Q: What does HSE06 hybrid DFT give for Sr2Cu2CdO2Se2 (I4/mmm)?
A: The elastic constant C13 is 37.39 GPa, the elastic constant C33 is 86.21 GPa, the elastic constant C44 is 25.17 GPa, the Poisson's ratio (Hill average) is 0.296, the longitudinal speed of sound in a polycrystal is 4.368 km/s and the transverse speed of sound in a polycrystal is 2.350 km/s.

Q: What does DFT (PBEsol) give for PtRh₂Ru (I4̄m2)?
A: The elastic constant C13 is 221.1 GPa, the elastic constant C33 is 481.1 GPa, the elastic constant C44 is 219.6 GPa, the Drude plasma energy (mean over directions) is 7.657 eV, the Drude plasma energy (in the basal plane) is 7.985 eV and the Drude plasma energy (along c) is 6.954 eV.

Task: estimate the DFT (PBEsol) result for PbScMg₂ (P4/mmm).
Answer: elastic constant C13 27.10 GPa, elastic constant C33 91.50 GPa, elastic constant C44 43.96 GPa, Poisson's ratio (Hill average) 0.213, longitudinal speed of sound in a polycrystal 4.326 km/s and transverse speed of sound in a polycrystal 2.613 km/s

Task: estimate the DFT (PBEsol) result for SnIn₂ZnO₆ (R3).
Answer: elastic constant C13 101.4 GPa, elastic constant C33 206.6 GPa, elastic constant C44 49.31 GPa, Poisson's ratio (Hill average) 0.339, longitudinal speed of sound in a polycrystal 5.789 km/s and transverse speed of sound in a polycrystal 2.860 km/s

Task: estimate the r2SCAN meta-GGA result for AlGaPSb (P4̄m2).
Answer: elastic constant C13 48.69 GPa, elastic constant C33 110.5 GPa, elastic constant C44 51.95 GPa, Poisson's ratio (Hill average) 0.246, Vickers hardness (empirical estimate) 6.341 GPa and longitudinal speed of sound in a polycrystal 5.433 km/s

Q: What does DFT (PBEsol) give for ZnTa₂C (R3̄m)?
A: The elastic constant C13 is 120.2 GPa, the elastic constant C33 is 288.3 GPa, the elastic constant C44 is 109.5 GPa, the Drude plasma energy (mean over directions) is 3.106 eV, the Drude plasma energy (in the basal plane) is 2.896 eV and the Drude plasma energy (along c) is 3.489 eV.

Task: estimate the HSE06 hybrid DFT result for HgRh₂Nb (I4/mmm).
Answer: elastic constant C13 197.1 GPa, elastic constant C33 319.4 GPa, elastic constant C44 112.2 GPa, Poisson's ratio (Hill average) 0.332, longitudinal speed of sound in a polycrystal 5.076 km/s and transverse speed of sound in a polycrystal 2.547 km/s

Q: What does DFT (PBEsol) give for Cu₃FrS₂ (P3̄m1)?
A: The elastic constant C13 is 14.49 GPa, the elastic constant C33 is 21.50 GPa, the elastic constant C44 is 14.93 GPa, the Poisson's ratio (Hill average) is 0.290, the longitudinal speed of sound in a polycrystal is 2.560 km/s and the transverse speed of sound in a polycrystal is 1.393 km/s.

Task: estimate the DFT (PBEsol) result for CaBaBO₃F (P6̄).
Answer: elastic constant C13 47.41 GPa, elastic constant C33 181.6 GPa, elastic constant C44 29.33 GPa, Poisson's ratio (Hill average) 0.322, longitudinal speed of sound in a polycrystal 5.369 km/s and transverse speed of sound in a polycrystal 2.750 km/s

Task: estimate the optB88-vdW result for TlCs₃F₄ (R3m).
Answer: elastic constant C13 25.50 GPa, elastic constant C33 36.49 GPa, elastic constant C44 13.77 GPa, Poisson's ratio (Hill average) 0.350, longitudinal speed of sound in a polycrystal 2.802 km/s and transverse speed of sound in a polycrystal 1.346 km/s

Task: estimate the DFT (PBEsol) result for ScSi₂NbO₈ (I4̄).
Answer: elastic constant C13 139.5 GPa, elastic constant C33 314.2 GPa, elastic constant C44 80.04 GPa, Poisson's ratio (Hill average) 0.309, longitudinal speed of sound in a polycrystal 8.818 km/s and transverse speed of sound in a polycrystal 4.634 km/s

Task: estimate the DFT (PBEsol) result for AlGa₅P₃As₃ (P3m1).
Answer: elastic constant C13 37.19 GPa, elastic constant C33 156.9 GPa, elastic constant C44 41.32 GPa, Poisson's ratio (Hill average) 0.248, Vickers hardness (empirical estimate) 7.063 GPa and longitudinal speed of sound in a polycrystal 5.580 km/s